First-principles data

A Co interstitial defect in C5Ti5V (No. 12) was studied in r2SCAN, where its binding energy of one added Co atom equals -2.83 eV, its volume that one added Co atom takes up equals 9.3 Å³ and its change of the cell's net moment with one Co atom added equals 0.00 μB.
A Co interstitial defect in Ca2NiP2Pt (No. 26) was studied in r2SCAN (remark: with one Ni atom pushed out of its site, with the framework broken), where its binding energy of one added Co atom equals -1.13 eV.
A Co interstitial defect in GeTa2 (No. 62) was studied in LDA, where its binding energy of one added Co atom equals -1.76 eV, its volume that one added Co atom takes up equals 12.7 Å³ and its change of the cell's net moment with one Co atom added equals 0.00 μB.
Within r2SCAN, a Co interstitial defect in C5HfZr4 (No. 139) is found to have a binding energy of one added Co atom of -5.10 eV, a volume that one added Co atom takes up of 16.0 Å³ and a change of the cell's net moment with one Co atom added of 2.05 μB.
Within r2SCAN, interstitial Co in Hg2SnSiP4 (I-4) (remark: may include the filling of a band) is found to have a binding energy of one added Co atom of -1.73 eV.
Within r2SCAN+rVV10, a Co interstitial defect in Cd2Hg2Te5Zn (No. 119) (remark: may include the filling of a band) is found to have a binding energy of one added Co atom of -1.94 eV.
A Co interstitial defect in CGaZr2 (No. 194) was studied in r2SCAN (remark: with the framework broken), where its binding energy of one added Co atom equals 0.01 eV.
Within r2SCAN, a Co interstitial defect in inverse spinel O4SnZn2 (No. 74) (remark: may include the filling of a band) is found to have a binding energy of one added Co atom of -3.15 eV.
A Co interstitial defect in GaInO2 (No. 166) was studied in r2SCAN (remark: may include the filling of a band), where its binding energy of one added Co atom equals -2.22 eV.
A Co interstitial defect in orthorhombic O3PbZr was studied in r2SCAN (remark: with the framework broken), where its binding energy of one added Co atom equals -2.65 eV.
Within r2SCAN+rVV10, a Co interstitial defect in As3Mg2PSn2 (No. 5) is found to have a binding energy of one added Co atom of -1.93 eV, a volume that one added Co atom takes up of 6.7 Å³ and a change of the cell's net moment with one Co atom added of 1 μB.
A Co interstitial defect in GaNaO2 (No. 61) was studied in r2SCAN, where its binding energy of one added Co atom equals -3.96 eV, its volume that one added Co atom takes up equals 15.4 Å³ and its change of the cell's net moment with one Co atom added equals 1.17 μB.
Within r2SCAN, interstitial Co in Hf2TiN (Immm) is found to have a binding energy of one added Co atom of -2.10 eV, a volume that one added Co atom takes up of 12.0 Å³ and a change of the cell's net moment with one Co atom added of 0.00 μB.
A Co interstitial defect in BaO3Si (No. 19) was studied in r2SCAN, where its binding energy of one added Co atom equals -3.93 eV, its volume that one added Co atom takes up equals 25.9 Å³ and its change of the cell's net moment with one Co atom added equals 1 μB.
Within r2SCAN, interstitial Co in Hf2CN (R-3m) is found to have a binding energy of one added Co atom of -5.64 eV, a volume that one added Co atom takes up of 14.7 Å³ and a change of the cell's net moment with one Co atom added of 0.00 μB.
A Co interstitial defect in Ge4O9Sr (No. 150) was studied in r2SCAN (remark: with the framework broken), where its binding energy of one added Co atom equals -2.46 eV.
A Co interstitial defect in BTa4Te8 (No. 55) was studied in r2SCAN+rVV10, where its binding energy of one added Co atom equals -0.48 eV, its volume that one added Co atom takes up equals 3.1 Å³ and its change of the cell's net moment with one Co atom added equals 1.16 μB.
A Co interstitial defect in PRh6Sc2 (No. 225) was studied in r2SCAN, where its binding energy of one added Co atom equals -2.91 eV, its volume that one added Co atom takes up equals 14.6 Å³ and its change of the cell's net moment with one Co atom added equals 1.86 μB.
A Co interstitial defect in Hg3Se4Zn (No. 121) was studied in r2SCAN+rVV10, where its binding energy of one added Co atom equals -1.74 eV, its volume that one added Co atom takes up equals 15.0 Å³ and its change of the cell's net moment with one Co atom added equals 1.96 μB.
Interstitial Co in Ba2Pd9Sb3 (C2/c) was studied in r2SCAN (remark: with the framework broken), where its binding energy of one added Co atom equals -1.35 eV.
Interstitial Co in Pt5Te4 (P21/c) was studied in r2SCAN, where its binding energy of one added Co atom equals -1.32 eV, its volume that one added Co atom takes up equals 12.1 Å³ and its change of the cell's net moment with one Co atom added equals 1.79 μB.